Simulation summary

Bi<sub>2</sub>GeSnTe<sub>5</sub> (R3m), +0.8% uniaxial strain along [1-100] by r2SCAN0 => calculated band gap E<sub>g</sub> 0.88 eV
K<sub>2</sub>N<sub>2</sub>Si (I4/mmm) by rMS-RPBEl => calculated band gap E<sub>g</sub> 1.19 eV
Ga4AlP2Bi2Sb (#8) by HSE12s => calculated band gap E<sub>g</sub> 0.41 eV
ClK (Cmcm) by DSH+SOC => calculated band gap E<sub>g</sub> 9.03 eV; vs expt.: ClK (phase not stated): band gap = 8.5 eV (77 K)
zinc-blende AlAs (F-43m), -1% biaxial strain in the (111) plane by DSH => calculated band gap E<sub>g</sub> 2.25 eV; vs expt.: unstrained AlAs (F-43m): band gap = 2.16 eV (approximate)
HfMo<sub>4</sub>Sc (F-43m), at 5 GPa by TM => calculated band gap E<sub>g</sub> 0.00 eV
Hg<sub>4</sub>MgSe<sub>4</sub>Te<sub>2</sub>Zn (C222) by HSE06 => calculated band gap E<sub>g</sub> 0.49 eV
La<sub>2</sub>Ru<sub>3</sub>Si<sub>6</sub>Y (C2/m) by r²SCAN => calculated band gap E<sub>g</sub> 0.00 eV
AuO<sub>2</sub>Sc (P6<sub>3</sub>/mmc) by r²SCAN => calculated band gap E<sub>g</sub> 2.24 eV
BrClF<sub>4</sub>HfK<sub>2</sub> (Cm), at 1.5 GPa by N12-SX => calculated band gap E<sub>g</sub> 6.72 eV
Ba2AlNbO6 (Fm-3m), +3% uniaxial strain along [111] by HSE06 => calculated band gap E<sub>g</sub> 4.33 eV
C<sub>2</sub>CsCu (P4/mmm) by r²SCAN => calculated band gap E<sub>g</sub> 1.79 eV
vacancy-ordered double perovskite Cl<sub>6</sub>Rb<sub>2</sub>W by HSE06 => calculated band gap E<sub>g</sub> 0.00 eV
CCuNb<sub>2</sub>S<sub>2</sub> (P3m1), -1.5% biaxial strain in the (11-20) plane, other dimensions held by GGA-PBEsol => calculated band gap E<sub>g</sub> 0.00 eV
O<sub>6</sub>PbSnSr<sub>2</sub> (P2<sub>1</sub>/c), at 8 GPa by vdW-DF-C09 => calculated band gap E<sub>g</sub> 1.51 eV
Ru3As7P5 (P1) by PBE0 => calculated band gap E<sub>g</sub> 2.03 eV